formula & symmetry & system & method & remark & result & measured \\
\hline
wurtzite GaSb(10-10) surface & P6$_3$mc, hexagonal & 3.7 Å thick layer & DFT-PBEsol & - & electron affinity 3.78 eV & GaSb (F-43m): electron affinity 4.06 eV (approximate value) \\
trigonal InGaP$_2$ & P3m1, trigonal & - & DFT-PBEsol & - & volume 22.6 Å³/atom & - \\
orthorhombic Fe$_3$PtPdNi & Amm2, orthorhombic & - & DFT-PBEsol & - & volume 12.5 Å³/atom & - \\
hexagonal MoPI & P6$_3$mc, hexagonal & two-dimensional (2D) nanosheet, N = 4 layers & DFT (LDA) & - & density of states within about 0.2 eV of the Fermi level 0.359 states/eV per atom & - \\
CdZnTe2 & R3m & (11-20) surface, 4.4 Å film & PBEsol+D3(BJ) & doubtful: it includes the strain energy of another functional's geometry & surface energy 0.49 J/m2 & - \\
monoclinic HfTi$_2$ & C2/m, monoclinic & - & DFT (LDA) & - & lattice constant a 10.68 Å; lattice constant b 2.978 Å; lattice constant c 6.882 Å; density 8.581 g/cm³; mean distance to the nearest neighbour 2.811 Å; β of the conventional cell 104.1 ° & - \\
Li4Ag2InBi & R3m & - & DFT-PBEsol & - & lowest optical phonon at the zone centre (negative if imaginary) 45.79 cm⁻¹ & - \\
monoclinic TiGe$_2$O$_6$ & C2, monoclinic & - & DFT-PBEsol & - & highest zone-centre vibration of the computed cell 944.5 cm⁻¹; energy of mixing from GeO2 and TiO2 in the P3121 structure -1.704 meV/atom & - \\